Simulation summary

Calculations on a C atom (in CH3; bonded to 3 H, and to Al of the surface) of reacted AlMe3 (split into C2H6Al (on O) and CH3 (on Al)) on a-Al2O3 (7.2 OH/nm²) (areal coverage of 0.90 per square nanometer) with PBEsol ΔSCF on r2SCAN+rVV10 geometries (remark: its lab check passed, but had no case like this; one small patch, and a learned potential made the glass; the surface is metastable, as it has a lower form; other products may be lower) yield a core-level C 1s binding energy (from the vacuum level of the adsorbate-free surface, calibrated to one measured line) of 287.73 eV.

With DFT (PBEsol), we obtain for S substituting for Ni at the metastable form of the coincidence interface of Si-terminated NiSi2(111) with N-terminated TiN(111) (solute coverage 1 atom per 0.88 nm², 7:12 coincidence cell, 10.9° rotation, TiN strained -2.8% and -2.8%) (remark: not checked against measurements; an idealized interface, with no sites tried inside the TiN; the clean interface may be only metastable) a segregation energy from a substitutional site in bulk NiSi2 (negative if bound) (most stable site) of -3.08 eV.

With HSE06 on r2SCAN geometries, we obtain for a Zn atom (neighbours O at 1.91, 2.03, 2.03 and 2.10 Å; H at 1.78 Å; nearest metal Zn at 2.93 Å; 1.78 Å from the defect) at interstitial H (charge 0; as H on metal; nearest metals Zn at 1.8 Å, Zn at 2.7 Å, Ga at 3.0 Å, Ga at 3.3 Å and Ga at 3.3 Å) in amorphous InGaZnO4 (remark: a learned potential made the glass; this form is never the stable one in HSE06) a net s spin on the atom (in its PAW sphere) of -0.004 electrons, a net p spin on the atom (in its PAW sphere) of 0.015 electrons and a net d spin on the atom (in its PAW sphere) of 0.057 electrons.

Calculations on the etch step (*CH2)SiF2(CH3) + HF(g) + NH3(g) → *CH3 + NH3(g) + SiF3(CH3)(g) (HF breaking the last Si-C back bond, with NH3 as the proton's relay) on SiO2(101) surface in the α-cristobalite phase with a silanol number of 4.9 OH/nm² (single silanols) (1.63 nm² supercell) with HSE06-D3(BJ)//r2SCAN+rVV10 (remark: the saddle covers only a later part of the step) yield a calculated gap of the thin slab with its surface states (at the transition state) of 5.49 eV.

Calculations on a single Ru atom adsorbed on a pseudomorphic Ta bilayer on W(110) with DFT (PBEsol) (remark: the same calculation in r2SCAN+rVV10 missed its lab check on metal adatoms; the added element's arrangement is assumed) yield an adsorption energy from the free atom (negative if bound) of -7.440 eV.

Calculations on an O vacancy with added H near the interface of amorphous SiO2 on amorphous InGaZnO4 (1.3 Å into the amorphous InGaZnO4 from interface 1) with DFT (r2SCAN) (remark: one site in one model; a lower structure may be missing; the passivant doesn't stay bonded at the defect; includes a wider rearrangement of the stack; not checked against measurements) yield a binding energy (positive if bound) relative to a free H atom (charge +2 before and after) of 1.85 eV, a binding energy (positive if bound) relative to a free H atom (Fermi level at the VBM of amorphous InGaZnO4) of 4.68 eV, a binding energy (positive if bound) relative to a free H atom (Fermi level at mid-gap of amorphous InGaZnO4) of 3.92 eV and a binding energy (positive if bound) relative to a free H atom (Fermi level at the CBM of amorphous InGaZnO4) of 3.17 eV.

With PBE0-D3(BJ)//ωB97X-D3(BJ), we obtain for the gas-phase MoO2I2···AlH(CH3)2 adduct formed prior to ligand exchange to MoH(O)2I and Al(CH3)2I (spin multiplicity 1) (remark: not checked against measurements) an enthalpy at 298 K relative to the separated reactants of -92.4 kJ/mol.

Calculations on an interstitial O2 molecule in amorphous In-Ga-Zn oxide (In:Ga:Zn = 1:3:2) (charge -1, as a superoxide ion, with O bonded to Ga at 2.16 Å, In at 2.51 Å, and O bonded to Zn at 2.14 Å) with DFT (r2SCAN) (remark: a learned potential made the glass) yield a O-O bond length of 1.324 Å, a highest harmonic wavenumber of the defect's atoms, with the host held of 1155 cm-1 and a mean Bader charge of that O of -0.42 e.

With r2SCAN+rVV10, we obtain for HfO2 (polar orthorhombic, No. 29) doped with Ta on 3.12% of cation sites and N on 1.56% of anion sites (zero stress, one Hf31TaO63N special quasirandom structure (SQS)) a mean static permittivity (at fixed strain) of 21.4, a static permittivity along the long axis a (at fixed strain) of 19.0, a static permittivity along b (at fixed strain) of 23.2 and a static permittivity along the polar axis c (at fixed strain) of 22.0.

With HSE06-D3(BJ)//r2SCAN+rVV10, we obtain for the etch step (*Si)2(*SiH)SiH + HCl(g) → (*Si)2SiHCl + *SiH2 (HCl breaking the Si-Si dimer bond) on Si(100)(2×1)-H, one H atop each dimer atom (surface unit cell of 1.18 nm²) (remark: r2SCAN+rVV10 missed its lab check on barriers) an activation barrier (from the adsorbed state) of 1.42 eV, a transition-state energy (relative to the separated reactants) of 1.26 eV, a reverse barrier of 2.19 eV and an overall barrier (largest rise from any state to a later one) of 1.42 eV.

With r2SCAN with HSE06 band edges + a hydrogenic model with r2SCAN's band mass, we obtain for interstitial Li in alpha-Ga2O3 (R-3c) (remark: a lower state may be missing; the host's gap may be too narrow) a transition level above valence band (+1/0) of 4.62 eV and a transition level below conduction band (+1/0) of 0.02 eV.

With B2GP-PLYP-D3(BJ)//ωB97X-D3(BJ), we obtain for the Zn(OAc) + Cl⁺ + 2e⁻ channel in the electron ionization of gas-phase ZnCl(OAc) (remark: not checked against measurements) a thermochemical threshold energy at 0 K of 17.26 eV.